First-principles data

We ran PBEsol on HSE06 geometries on the H_i-H_i associate in monoclinic zirconium(IV) oxide (space group #14) (charge +1, spin 1/2, about C1 symmetry, nucleus: Zr with 7 O at 2.04 to 2.32 Å, 4.0 Å from the atom with the most spin) (remark: hardly checked against measurements for such a metal; this charge is never the stable one; the orbital term is left out, and may be large; the isotropic part lacks core polarization) and found that its ⁹¹Zr anisotropic hyperfine coupling constant b (A∥ = a + 2b) is 1.21 MHz. When V_O in ordered Hf0.5Zr0.5O2 (space group #7) (polar orthorhombic phase, Hf and Zr in alternate (001) planes, charge +1, spin 1/2, on the O site with 1 Hf and 2 Zr at a mean 2.11 Å, about C1 symmetry, nucleus: Zr with 6 O at 2.10 to 2.22 Å, with the most spin) is calculated with PBEsol on HSE06 geometries (remark: the isotropic part lacks core polarization), the ⁹¹Zr anisotropic hyperfine coupling constant b (A∥ = a + 2b) is -14.5 MHz.